Q: What does HSE06 hybrid DFT give for barium substituting for strontium (BaSr) in Sr2MgPd3Ge4 in C222 (1 of 6 replaced)?
A: The N(E) within ~0.4 eV of EF is 0.396 states/eV per atom.

Q: What does HSE06 hybrid DFT give for AgCu5Zn4 in P4/mmm (remark: doubtful)?
A: The N(E) within ~0.4 eV of EF is 0.198 states/eV per atom.

Q: What does r2SCAN meta-GGA give for a neutral U vacancy in Ba2UCoS6 in Fm-3m (40-atom cell)?
A: The N(E) within ~0.4 eV of EF is 0.502 states/eV per atom, the spin polarization P close to the Fermi level is -10.47 %, the total spin magnetic moment of the cell is 1.204 μ_B and the largest local spin magnetic moment μ_spin is 0.097 μ_B.

Q: What does HSE12s give for a neutral molybdenum monovacancy (VMo) (next to 6 Se) in TaMo3Se7Te in Cm (24-atom simulation cell)?
A: The N(E) within ~0.4 eV of EF is 0.220 states/eV per atom.

Q: What does r2SCAN meta-GGA give for lead substituting for niobium (PbNb) (5-fold site) in BaNb4O6 in P4/mmm (6.25% Pb-doped)?
A: The N(E) within ~0.4 eV of EF is 0.218 states/eV per atom.

Task: estimate the DFT (PBEsol) result for a neutral iron monovacancy (VFe) (site 1 of 3) in Mn2Fe3Ga3 in Pmmm (32-atom simulation cell).
Answer: N(E) within ~0.4 eV of EF 0.729 states/eV per atom, spin polarization P close to the Fermi level -33.10 %, total spin magnetic moment of the cell 42.54 μ_B and largest local spin magnetic moment μ_spin 2.632 μ_B

Q: What does r2SCAN meta-GGA give for carbon substituting for nitrogen (CN) (3-fold site) in BaHf3N4 in P63/mmc (1 of 24 replaced)?
A: The N(E) within ~0.4 eV of EF is 0.249 states/eV per atom.

Task: estimate the r2SCAN meta-GGA result for Cd4La3GdPd8 in R-3m.
Answer: N(E) within ~0.4 eV of EF 0.450 states/eV per atom, spin polarization P close to the Fermi level 0.48 % and largest local spin magnetic moment μ_spin 6.843 μ_B

Q: What does r2SCAN meta-GGA give for hafnium substituting for tantalum (HfTa) (4-fold site) in Ta5B2P in Fmmm (1 of 20 replaced)?
A: The N(E) within ~0.4 eV of EF is 0.194 states/eV per atom.

Task: estimate the DFT (PBEsol) result for gallium substituting for iridium (Ga_Ir) in tetragonal VIr (12.5% Ga-doped).
Answer: N(E) within ~0.4 eV of EF 0.920 states/eV per atom

Task: estimate the r2SCAN meta-GGA result for VRu3Si2 in P4/mmm.
Answer: N(E) within ~0.4 eV of EF 0.382 states/eV per atom, spin polarization P close to the Fermi level 40.05 % and largest local spin magnetic moment μ_spin 1.149 μ_B

Q: What does DFT (PBEsol) give for rhenium substituting for tungsten (ReW) in tungsten diarsenide (WAs2) in C2/m (1 of 12 replaced)?
A: The N(E) within ~0.4 eV of EF is 0.388 states/eV per atom.

Q: What does r2SCAN meta-GGA give for a neutral zinc monovacancy (VZn) (next to 3 Zn) in Y2PtZn3 in Pmm2 (24-atom simulation cell)?
A: The N(E) within ~0.4 eV of EF is 0.630 states/eV per atom.

Task: estimate the r2SCAN meta-GGA result for a neutral aluminum antisite on the palladium site (AlPd) in HfPdNiAl in P-6m2 (32-atom simulation cell).
Answer: N(E) within ~0.4 eV of EF 0.450 states/eV per atom

Q: What does r²SCAN+D3(BJ)-ATM+SOC give for aluminum substituting for zinc (AlZn) in CaScZn4 in F-43m (1 of 16 replaced)?
A: The N(E) within ~0.4 eV of EF is 0.475 states/eV per atom.

Task: estimate the HSE06 hybrid DFT result for Ag substituting for Au (next to 10 Au and 2 Ni) in NiAu7 in Fm-3m (1 in 28) (remark: doubtful).
Answer: N(E) within ~0.4 eV of EF 0.281 states/eV per atom

Task: estimate the TM result for Ba4Au2O in I4/mmm.
Answer: N(E) within ~0.4 eV of EF 0.847 states/eV per atom

Q: What does optPBE-vdW give for tantalum substituting for scandium (TaSc) in ScNi2P2 in P-3m1 (1 of 6 replaced)?
A: The N(E) within ~0.4 eV of EF is 0.693 states/eV per atom.

Task: estimate the DFT-LDA result for SrHf15C16 in Im-3m.
Answer: N(E) within ~0.4 eV of EF 0.228 states/eV per atom

Task: estimate the DFT (PBEsol) result for selenium substituting for sulfur (SeS) (site 2 of 3) in Y6SiS5 in C2/m (5% Se-doped).
Answer: N(E) within ~0.4 eV of EF 0.377 states/eV per atom

Q: What does HSE06 hybrid DFT give for Hf2CoNi in P4/mmm?
A: The N(E) within ~0.4 eV of EF is 0.635 states/eV per atom.

Task: estimate the SOGGA result for nitrogen substituting for carbon (NC) in lanthanum platinum borocarbide (LaPt2B2C) in I4/mmm (1 of 5 replaced).
Answer: N(E) within ~0.4 eV of EF 0.370 states/eV per atom

Task: estimate the DFT (PBEsol) result for bismuth substituting for germanium (BiGe) in La3PdGa3Ge2 in P-62m (25% Bi-doped).
Answer: N(E) within ~0.4 eV of EF 0.469 states/eV per atom

Q: What does DFT (PBEsol) give for neutral interstitial boron (B_i) in CaFe4Al8 in C2/m (26-atom simulation cell)?
A: The N(E) within ~0.4 eV of EF is 0.552 states/eV per atom, the spin polarization P close to the Fermi level is -25.44 %, the total spin magnetic moment of the cell is 9.952 μ_B and the largest local spin magnetic moment μ_spin is 1.394 μ_B.

Q: What does BEEF-vdW give for a neutral nickel monovacancy (VNi) in AgNiPtO4 in Imma (28-atom simulation cell)?
A: The N(E) within ~0.4 eV of EF is 0.443 states/eV per atom, the spin polarization P close to the Fermi level is 2.95 %, the total spin magnetic moment of the cell is 3.78 μ_B and the largest local spin magnetic moment μ_spin is 0.878 μ_B.

Q: What does r2SCAN meta-GGA give for a neutral copper monovacancy (VCu) (14-fold site) in SrCu12 in C2/m (26-atom simulation cell)?
A: The N(E) within ~0.4 eV of EF is 0.309 states/eV per atom.

Q: What does HSE06 hybrid DFT give for a neutral zirconium monovacancy (VZr) (3-fold site) in Zr3C2Sn MAX phase (36-atom simulation cell)?
A: The N(E) within ~0.4 eV of EF is 0.234 states/eV per atom.

Task: estimate the r²SCAN+rVV10 result for Au substituting for Pd in Ti6PdIn in Pm-3 (1 in 4).
Answer: N(E) within ~0.4 eV of EF 1.119 states/eV per atom

Task: estimate the SG4 result for tellurium substituting for selenium (TeSe) in FeRhSe2 in P-4m2 (25% Te-doped).
Answer: N(E) within ~0.4 eV of EF 0.692 states/eV per atom

Task: estimate the HSE06+D3(BJ) result for Ti2WMoS8 in Pmm2.
Answer: N(E) within ~0.4 eV of EF 0.321 states/eV per atom

Q: What does r2SCAN meta-GGA give for a neutral germanium monovacancy (VGe) (site 1 of 3) in ordered Sn0.4Ge0.6 in C2/m (30-atom simulation cell)?
A: The N(E) within ~0.4 eV of EF is 0.205 states/eV per atom.

Task: estimate the DFT (PBEsol) result for a neutral scandium antisite on the germanium site (ScGe) in Sc3FeIn3Ge2 in P31m (27-atom simulation cell).
Answer: N(E) within ~0.4 eV of EF 0.753 states/eV per atom